[HSEsol] B4P3Sb [Amm2], +1.5% [001] uniaxial strain, lateral dimensions fixed: calculated smallest direct gap = 1.236 eV
[HSE06] Hg2Zn3S2Se3 [R3m]: calculated smallest direct gap = 0.866 eV
[LDA] TiGeO4 [I41/a], in the HfGeO4 lattice: calculated smallest direct gap = 2.491 eV
[r2SCAN] SnMgGe2O6 [R3]: calculated smallest direct gap = 3.309 eV
[TASK] GaB2NP2 [P3m1]: calculated smallest direct gap = 1.544 eV
[HSE06] AlGaSb2 [P3m1], +2% [0001] uniaxial strain, lateral dimensions fixed: calculated smallest direct gap = 0.758 eV, E_strain = 4.252 meV per atom, σ_uniaxial (tensile > 0) = 2.285 GPa
[r2SCAN] zinc blende ZnSe [F-43m], (110)-plane biaxial strain: +2%, cell clamped out of plane: calculated smallest direct gap = 1.628 eV; vs experimental value: unstrained ZnSe (zincblende, F-43m): band gap 2.7 eV (298 K)
[PBEsol] HZO [P-421m], in the HfTiO4 lattice: calculated smallest direct gap = 3.986 eV
[HSE06] Cu2GeSSe2 [Cmc21], (010)-plane biaxial strain: +2.4%, cell clamped out of plane: calculated smallest direct gap = 0.912 eV, E_strain = 10.99 meV per atom, average in-plane stress (σxx + σyy)/2 (tensile > 0) = 3.337 GPa
[HSE06] GaAlIn2S4 [P1]: calculated smallest direct gap = 2.049 eV, harmonic mean of the directional hole effective masses = 0.399 m0
[r2SCANh] AgBSe2 [I-42d]: calculated smallest direct gap = 2.690 eV
[r2SCAN] TlLi2AsS4 [I-42m]: calculated smallest direct gap = 1.799 eV